Simulation summary

| Crystal | Symmetry | Method | Result |
|---|---|---|---|
| Sr2VMoO6 | Pmmm, no. 47 | r2SCAN+U | V 3d electron count per atom (filled states) 3.0; occupied V 3d band centre relative to the VBM -3.40 eV; Mo 4d electron count per atom (filled states) 3.7; occupied Mo 4d band centre relative to the VBM -5.09 eV; O 2p electron count per atom (filled states) 5.1; occupied O 2p band centre relative to the VBM -4.33 eV |
| BaMg2As2 | I4/mmm | r2SCAN with spin–orbit coupling | valence-band spin-splitting energy 0.00 meV; spin-splitting coefficient αVB 0.00 eV Å; conduction-band spin splitting Δc 0.00 meV; spin-splitting strength α in the conduction band 0.00 eV Å |
| Fe2Pt | P6_3/mmc, no. 194 | r²SCAN | Fe 3d electron count per atom (filled states) 6.7; Fe 3d-band center vs. EF (occupied states) -2.63 eV; Pt 5d electron count per atom (filled states) 9.0; Pt 5d-band center vs. EF (occupied states) -3.45 eV |
| Ce2UPu3N6 | C2/m | r²SCAN | magnetization M 0.07 μB/atom |
| Y2IrPd3In2 | P3m1 | r²SCAN | unscreened free-carrier plasma energy ħω_p 4.31 eV; minimum Drude plasma frequency over polarization directions 3.54 eV; lowest bulk plasmon energy 12.06 eV; localised surface plasmon Q factor (−ε1/ε2) for 633 nm light 0.39; total solar absorptance of an opaque surface 38 %; luminous transmittance T_lum for a 10 nm thin film 33 % |
| ZrCo6Si4 | P-6m2, no. 187 | r²SCAN | DOS(EF) 0.44 per eV per atom |
| LaCe(AsO4)2 | I-4m2, no. 119 | r2SCAN+U | energy separation to the next valence band of the same spin 2.87 eV; energy separation between the spin-up and spin-down valence-band maxima 2.89 eV |
| Au2CuAl | C2/m, no. 12 | r²SCAN | V/N 15.1 Å3/atom |
| Zr4PdAl | I422, no. 97 | r²SCAN | optical absorption per unit volume of a small spherical particle in water between 400 and 700 nm 17 μm²/μm³; optical absorption per unit volume of a small spherical particle in water between 700 and 1350 nm 4.2 μm²/μm³ |
| Li3LuBr6 | C2, no. 5 | r2SCAN+rVV10 | average Bader charge of Li 0.91 e; average Bader charge of Lu 2.04 e; average Bader charge of Br -0.80 e |
| CeYCl5 | P2_1/m, no. 11 | r2SCAN+U | average Bader charge of Ce 1.82 e; average Bader charge of Y 1.98 e; average Bader charge of Cl -0.76 e |
| BaPt3In2 | P6/mmm | r²SCAN | average Bader charge of Ba 1.32 e; average Bader charge of Pt -0.85 e; average Bader charge of In 0.62 e |